{"formula": "bond scission of adsorbed CH₃C(CH)OH that gives CH₃C(C)OH* and H* on iridium (100)", "xc": "rev-vdW-DF2", "C-H separation at the saddle point for the dissociating bond [Å]": 1.39, "absolute value of the transition-state imaginary frequency, frozen slab [1/cm]": 578, "net charge on the adsorbate at the saddle point (Bader partitioning) [e]": -0.27, "ΔZPE‡ (forward) [eV]": -0.13}
{"formula": "reaction Co(iPr-amd)2* → Co(CH3CH(CH3)NC(CH2)NCH(CH3)CH3)(iPr-amd)* + H* on Si-terminated CoSi2(111) precovered with 2.0 N(CH3)2 per nm²", "case": "1.49 nm² cell, iPr-amd: N,N'-diisopropylacetamidinate", "xc": "rev-vdW-DF2", "C-H separation at the saddle point for the dissociating bond [Å]": 1.68, "absolute value of the transition-state imaginary frequency, frozen slab [1/cm]": 938, "net charge on the adsorbate at the saddle point (Bader partitioning) [e]": -0.26, "ΔZPE‡ (forward) [eV]": -0.18}
{"formula": "the reaction Ru(Me-amd)2* + O* → Ru(CH3NC(CH3)NCH2)(Me-amd)* + OH* on Ru(10-15)", "case": "Me-amd: N,N'-dimethylacetamidinate", "xc": "rev-vdW-DF2", "remark": "the barrier may be far too high, as the path may not begin at the reactant's lowest pose", "C-H separation at the saddle point for the dissociating bond [Å]": 1.55, "H···O distance in the TS geometry (bond making) [Å]": 1.15, "absolute value of the transition-state imaginary frequency, frozen slab [1/cm]": 1254, "net charge on the adsorbate at the saddle point (Bader partitioning) [e]": -1.33, "ΔZPE‡ (forward) [eV]": -0.15}
{"formula": "reaction Pt(CH3)3(Cp)* + O* → Pt(CH2)(CH3)2(Cp)* + OH* on Pt(111)", "xc": "rev-vdW-DF2", "C-H separation at the saddle point for the dissociating bond [Å]": 1.32, "H···O distance in the TS geometry (bond making) [Å]": 1.40, "absolute value of the transition-state imaginary frequency, frozen slab [1/cm]": 1117, "net charge on the adsorbate at the saddle point (Bader partitioning) [e]": -0.22, "ΔZPE‡ (forward) [eV]": -0.08}
{"formula": "CH₃C(CH)NH₂* → CH₂C(CH)NH₂* + H* step on a θ-CuAl₂(101) slab with mixed Al/Cu termination", "xc": "rev-vdW-DF2", "C-H separation at the saddle point for the dissociating bond [Å]": 1.85, "absolute value of the transition-state imaginary frequency, frozen slab [1/cm]": 573, "net charge on the adsorbate at the saddle point (Bader partitioning) [e]": -1.48, "ΔZPE‡ (forward) [eV]": -0.18}
{"formula": "reaction Ni(CH2CHCH2)(Cp)* → Ni(CH2CHCH)(Cp)* + H* on Al/Ni-terminated NiAl(110) precovered with 2.1 CH3CH(CH2)CH3 per nm²", "case": "simulation cell of 0.94 nm² in the surface plane", "xc": "rev-vdW-DF2", "C-H separation at the saddle point for the dissociating bond [Å]": 1.65, "absolute value of the transition-state imaginary frequency, frozen slab [1/cm]": 636, "net charge on the adsorbate at the saddle point (Bader partitioning) [e]": -0.24, "ΔZPE‡ (forward) [eV]": -0.19}
{"formula": "the reaction CH3CHCH2N(CH3)CH3* → CH3N(CH3)CH2CHCH2* + H* on Al-terminated Ni2Al3(10-11)", "xc": "rev-vdW-DF2", "remark": "the barrier may be too low, as DFT didn't follow the whole path", "C-H separation at the saddle point for the dissociating bond [Å]": 2.06, "absolute value of the transition-state imaginary frequency, frozen slab [1/cm]": 186, "net charge on the adsorbate at the saddle point (Bader partitioning) [e]": -1.02, "ΔZPE‡ (forward) [eV]": -0.16}
{"formula": "the reaction RuCp2* → Ru(cyclo[CCHCHCHCH])(Cp)* + H* on Al-terminated RuAl(100) precovered with 3.1 CH3CH(CH2)CH3 per nm²", "case": "1.61 nm² cell", "xc": "rev-vdW-DF2", "remark": "the saddle has no imaginary mode on a rigid slab", "C-H separation at the saddle point for the dissociating bond [Å]": 2.24, "net charge on the adsorbate at the saddle point (Bader partitioning) [e]": -0.40, "ΔZPE‡ (forward) [eV]": -0.19}
{"formula": "HCHO* → HCO* + H* on Mo(110) precovered with 3.6 PF₃/nm²", "case": "simulation cell of 1.12 nm² in the surface plane", "xc": "rev-vdW-DF2", "C-H separation at the saddle point for the dissociating bond [Å]": 1.61, "absolute value of the transition-state imaginary frequency, frozen slab [1/cm]": 974, "net charge on the adsorbate at the saddle point (Bader partitioning) [e]": -1.06, "ΔZPE‡ (forward) [eV]": -0.13}
{"formula": "reaction Rh(MeCp)(chd)* → Rh(cyclo[C(CH2)CHCHCHCH])(chd)* + H* on Rh(111) precovered with 7.6 CO per nm²", "case": "1.57 nm² cell, chd: 1,3-cyclohexadiene", "xc": "rev-vdW-DF2", "C-H separation at the saddle point for the dissociating bond [Å]": 1.47, "absolute value of the transition-state imaginary frequency, frozen slab [1/cm]": 897, "net charge on the adsorbate at the saddle point (Bader partitioning) [e]": 0.60, "ΔZPE‡ (forward) [eV]": -0.13}
{"formula": "splitting of surface-bound C₂H₆ into surface-bound C₂H₅ and one hydrogen adatom on the molybdenum/silicon-terminated (110) face of tetragonal MoSi₂", "xc": "rev-vdW-DF2", "C-H separation at the saddle point for the dissociating bond [Å]": 1.71, "absolute value of the transition-state imaginary frequency, frozen slab [1/cm]": 693, "net charge on the adsorbate at the saddle point (Bader partitioning) [e]": -0.49, "ΔZPE‡ (forward) [eV]": -0.14}